We ran r2SCAN on the (100) surface of La$_5$Pt$_2$O$_{12}$ in C2/m, No. 12 (terminated by 2 La, with 2 O beneath) and found that its work function is 3.0 eV.
We ran r2SCAN on the (001) surface of Ba3Pd3In in Cmcm (ending in Ba over Pd) and found that its work function is 2.1 eV.
We ran r2SCAN on the (0001) surface of Ti$_8$Al$_4$CN$_3$ in P$\bar{3}$m1, No. 164 (Al-terminated, with Ti, N, Ti, Al, Ti, N, Ti, Al and Ti beneath) and found that its work function is 4.0 eV.
We ran r2SCAN on the (10$\bar{1}$0) surface of HfAuGa in P$\bar{6}$m2, No. 187 (terminated by half a plane of Au, with Hf beneath) and found that its work function is 4.8 eV.
When the (0001) surface of Ce$_{12}$Re$_5$C$_{15}$ in P$\bar{6}$2m, No. 189 (Ce$_6$Re$_2$C$_6$-terminated, with Ce$_6$Re$_3$C$_9$ beneath) is calculated with r2SCAN, the work function is 3.0 eV.
When the (011) surface of CaAuSi in Imm2, No. 44 (Ca-terminated, with Si beneath) is calculated with r2SCAN, the work function is 2.8 eV.
We ran r2SCAN on the (0001) surface of ScZrNi$_4$Al$_2$ in P$\bar{6}$m2, No. 187 (Sc-terminated, with Ni beneath) and found that its work function is 2.5 eV.
We ran r2SCAN on the (001) surface of Zr$_8$Co$_2$IrCu in C222, No. 21 (Zr-terminated, with CoCu beneath) and found that its work function is 3.6 eV.